wurtzite GaN with La on 8.33% of the cation sites, (0001) film at -2% biaxial strain, one quasi-random Ga44La4N48 cell, single domain / r2SCAN+rVV10 / e33 (clamped-ion): -1.01 C m⁻² / internal-strain term of e33: 1.67 C m⁻² / C33 at fixed internal atomic coordinates: 440 GPa
polar orthorhombic (Pca21) ZrO2 with Gd on 6.25% of the cation sites and compensating vacancies on 1.56% of the O sites, (111) film, 0% biaxial strain, Zr30Gd2O63 SQS cell, single domain, axis 1 = long axis, axis 3 ∥ P (fluorite reference) / r2SCAN+rVV10 / e33 (clamped-ion): 0.61 C m⁻² / internal-strain term of e33: -1.68 C m⁻² / C33 at fixed internal atomic coordinates: 420 GPa
polar orthorhombic (Pca21) Hf0.25Zr0.75O2 with Ba on 6.25% of the cation sites and compensating vacancies on 3.12% of the O sites, σ = 0, Zr23Hf7Ba2O62 SQS (one configuration), monodomain, direction 1 = longest axis, direction 3 = +P defined from the fluorite structure / r2SCAN+rVV10 / e33 (clamped-ion): 0.55 C m⁻² / internal-strain term of e33: -2.20 C m⁻² / C33 at fixed internal atomic coordinates: 398 GPa
polar orthorhombic (Pca21) Hf0.5Zr0.5O2 with Pb on 6.25% of the cation sites and compensating vacancies on 3.12% of the O sites, σ = 0, Hf15Zr15Pb2O62 SQS (one configuration), monodomain, direction 1 = longest axis, direction 3 = +P defined from the fluorite structure / r2SCAN+rVV10 / e33 (clamped-ion): 0.64 C m⁻² / internal-strain term of e33: -2.00 C m⁻² / C33 at fixed internal atomic coordinates: 410 GPa
wurtzite-structure ZnO with 25% of its cation sites occupied by Be, (0001) film, εxx = εyy = +2%, single SQS cell (Zn36Be12O48), single ferroelectric domain / r2SCAN+rVV10 / e33 (clamped-ion): -0.58 C m⁻² / internal-strain term of e33: 2.12 C m⁻² / C33 at fixed internal atomic coordinates: 323 GPa
polar orthorhombic (Pca21) HfO2 with Gd on 6.25% of the cation sites and compensating vacancies on 1.56% of the O sites, (001) film at -1% biaxial strain, one quasi-random Hf30Gd2O63 cell, single domain, axis 1 the long one and 3 along the polarization as counted from fluorite / r2SCAN+rVV10 / e33 (clamped-ion): 0.60 C m⁻² / internal-strain term of e33: -1.78 C m⁻² / C33 at fixed internal atomic coordinates: 452 GPa
polar orthorhombic (Pca21) ZrO2 with Y on 12.5% of the cation sites and W on 6.25% of the cation sites, stress-free, one quasi-random Zr26Y4W2O64 cell, single domain, axis 1 the long one and 3 along the polarization as counted from fluorite / r2SCAN+rVV10 / e33 (clamped-ion): 0.62 C m⁻² / internal-strain term of e33: -2.51 C m⁻² / C33 at fixed internal atomic coordinates: 419 GPa
polar orthorhombic (Pca21) ZrO2 with Mg on 3.12% of the cation sites and W on 3.12% of the cation sites, σ = 0, Zr30MgWO64 SQS (one configuration), monodomain, direction 1 = longest axis, direction 3 = +P defined from the fluorite structure / r2SCAN+rVV10 / e33 (clamped-ion): 0.65 C m⁻² / internal-strain term of e33: -2.41 C m⁻² / C33 at fixed internal atomic coordinates: 426 GPa